| Formula | Space group | Functional | Remark | Mean electron mass [m_e] |
|---|---|---|---|---|
| LaCoPoO6 | P312 | r²SCAN | - | 1.13 |
| orthorhombic AgNaS | No. 67 | GGA-PBEsol | - | 0.37 |
| trigonal C2SiTi | No. 156 | GGA-PBEsol | doubtful | 0.26 |
| monoclinic Br2IIn | No. 12 | r2SCAN+rVV10 | - | 0.41 |
| hexagonal CaCdOS | No. 186 | AM05 | - | 0.25 |
| monoclinic AsBa4I5 | No. 12 | rev-vdW-DF2 | - | 0.47 |
| trigonal Al6As5N | No. 157 | r²SCAN | - | 0.17 |
| monoclinic GaI2InSe2 | No. 8 | r²SCAN | - | 0.35 |
| orthorhombic InO3P | No. 36 | HSE | - | 0.48 |
| trigonal O6PbPtW | No. 149 | mBJ | - | 1.48 |
| BaCaBiTaO6 | Cm | r2SCAN+rVV10 | - | 0.75 |
| rhombohedral CsScSe2 | No. 160 | DFT-LDA | - | 0.66 |
| triclinic AuO8RbSe2 | No. 2 | GGA-PBEsol | doubtful | 3.24 |
| orthorhombic Ca2GeO4 | No. 40 | r²SCAN | - | 0.44 |
| tetragonal As4BeMgSi2 | No. 82 | PBEsol+D3 | - | 0.43 |
| triclinic Ba4S7SeSn2 | No. 1 | GAM | - | 0.49 |
| orthorhombic AuI3Rb4 | No. 65 | TASK | - | 0.98 |
| cubic Li3Se4Ta | No. 215 | rMGGAC | - | 1.74 |
| PbHg2MgS4 | I-4 | MVS | - | 1.05 |
| monoclinic Au4Cs3I2Rb3 | No. 12 | MS1 | - | 0.58 |
| orthorhombic AgNaTe | No. 67 | DFT-LDA | - | 0.36 |
| LiAlC | F-43m | GGA-PBEsol | - | 0.26 |
| tetragonal Cd5OTe4 | No. 119 | GGA-PBEsol | - | 0.04 |
| KNaHOCl | Pm | DFT-LDA | - | 0.42 |